Computed values

1. AlN, (Ca_Al–Ca_Al) defect complex, charge -1, spin 1/2, about Cs symmetry, nucleus: N with 4 Al at 1.88 to 1.91 Å, 2.89 Å from the atom with the most spin, mean of 2 alike: HSE06 ¹⁴N principal hyperfine coupling constant (smallest in magnitude) 0.05 MHz, ¹⁴N HFC principal value A_ii (second largest in magnitude) 0.07 MHz, largest-magnitude principal component of the nitrogen-14 hyperfine interaction 3.31 MHz, core contribution to A_iso(¹⁴N) -0.90 MHz
2. wurtzite GaN (P63mc), As on N's site next to Sc on Ga's site, charge +2, spin 1, about Cs symmetry, nucleus: N with 4 Ga at 1.91 to 1.97 Å, 3.23 Å from the atom with the most spin, mean of 4 alike: HSE06 ¹⁴N principal hyperfine coupling constant (smallest in magnitude) 0.85 MHz, ¹⁴N HFC principal value A_ii (second largest in magnitude) 1.03 MHz, largest-magnitude principal component of the nitrogen-14 hyperfine interaction 8.90 MHz, core contribution to A_iso(¹⁴N) -2.74 MHz
3. β-Si3N4, Ag_Si, charge +1, spin 2, about Cs symmetry, nucleus: N with 2 Si at 1.71 Å and 1 Ag at 2.05 Å, 3.08 Å from the atom with the most spin: HSE06 (remark: the ground state is unsure) ¹⁴N principal hyperfine coupling constant (smallest in magnitude) -0.17 MHz, ¹⁴N HFC principal value A_ii (second largest in magnitude) 1.55 MHz, largest-magnitude principal component of the nitrogen-14 hyperfine interaction 19.0 MHz, core contribution to A_iso(¹⁴N) -7.03 MHz
4. h-BN, Be_B, at the measured lattice, charge 0, spin 1/2, about C2v symmetry, nucleus: N with 3 B at 1.44 to 1.45 Å, 2.45 Å from the atom with the most spin, mean of 2 alike: HSE06 ¹⁴N principal hyperfine coupling constant (smallest in magnitude) -0.45 MHz, ¹⁴N HFC principal value A_ii (second largest in magnitude) -0.86 MHz, largest-magnitude principal component of the nitrogen-14 hyperfine interaction 6.97 MHz, core contribution to A_iso(¹⁴N) -2.65 MHz